Simulation summary

| crystal | system | theory | remark | result |
|---|---|---|---|---|
| bare WC(0001), ending in W | ordered monolayer of the carboxylic acid C5H10O2 (R-COOH → RCOO* + ½ H2, R = butyl), 5.47 molecules/nm², 2 per cell | rev-vdW-DF2 | a carboxylate has bent over, and binds through its carbon too | gauche defect count of the molecular tails 0 per cell; average number of bonds anchoring the adsorbate to the surface 3.5 per molecule; average O–W bond length (molecule–surface) 2.06 Å; average C–W bond length (molecule–surface) 2.49 Å |
| bare tetragonal SrTiO3(001), SrO-ended | ordered monolayer of the sulfonic acid C12H26O3S (R-SO3H → RSO3* + H*, R = dodecyl, H* on a surface anion), 3.3 molecules/nm², 1 per cell | rev-vdW-DF2 | - | gauche defect count of the molecular tails 0 per cell; average number of bonds anchoring the adsorbate to the surface 4 per molecule; average O–Sr bond length (molecule–surface) 2.75 Å |
| clean (-111) surface of monoclinic ZrO2 | ordered monolayer of the carboxylic acid C12H24O2 (R-COOH → RCOO* + H*, R = undecyl, H* on a surface anion), 4.51 molecules/nm², 2 per cell | rev-vdW-DF2 | - | gauche defect count of the molecular tails 0 per cell; average number of bonds anchoring the adsorbate to the surface 1.5 per molecule; average O–Zr bond length (molecule–surface) 2.22 Å |
| clean aluminum (111) surface | ordered monolayer of the alkyne C6H10 (R-C≡CH → RCC* + ½ H2, R = butyl), 4.15 molecules/nm², 2 per cell | rev-vdW-DF2 | - | gauche defect count of the molecular tails 0 per cell; average number of bonds anchoring the adsorbate to the surface 2 per molecule; average C–Al bond length (molecule–surface) 2.15 Å |
| bare Ta(110) | ordered monolayer of the sulfonic acid C8H18O3S (R-SO3H → RSO3* + ½ H2, R = octyl), 3.72 molecules per nm², 2 per cell | rev-vdW-DF2 | - | gauche defect count of the molecular tails 0 per cell; average number of bonds anchoring the adsorbate to the surface 3 per molecule; average O–Ta bond length (molecule–surface) 2.27 Å |
| bare (1-102)-oriented α-Al2O3 substrate | ordered monolayer of the amine C10H6F17N (R-NH2 → RNH2*, R = 1H,1H,2H,2H-perfluorodecyl), 2.05 molecules/nm², 1 per cell | rev-vdW-DF2 | - | gauche defect count of the molecular tails 0 per cell; average number of bonds anchoring the adsorbate to the surface 1 per molecule; N(molecule)–Al(surface) bond length 2.01 Å |
| uncoated beta-Ga2O3(010) | ordered monolayer of the carboxylic acid C11H5F17O2 (R-COOH → RCOO* + H*, R = 1H,1H,2H,2H-perfluorodecyl, H* on a surface anion), 2.91 molecules/nm², 2 per cell | rev-vdW-DF2 | - | gauche defect count of the molecular tails 1 per cell; average number of bonds anchoring the adsorbate to the surface 2 per molecule; average O–Ga bond length (molecule–surface) 2.02 Å |
| adsorbate-free NiAl(110) | ordered monolayer of the carboxylic acid C9H18O2 (R-COOH → RCOO* + ½ H2, R = octyl), 3.46 molecules/nm², 2 per cell | rev-vdW-DF2 | - | gauche defect count of the molecular tails 0 per cell; average number of bonds anchoring the adsorbate to the surface 2 per molecule; average O–Al bond length (molecule–surface) 1.90 Å |
| adsorbate-free ZrN(100) | ordered monolayer of the phosphonic acid C18H39O3P (R-PO(OH)2 → RPO3H* + ½ H2, R = octadecyl), 4.77 molecules/nm², 1 per cell | rev-vdW-DF2 | - | gauche defect count of the molecular tails 0 per cell; average number of bonds anchoring the adsorbate to the surface 2 per molecule; average O–Zr bond length (molecule–surface) 2.20 Å |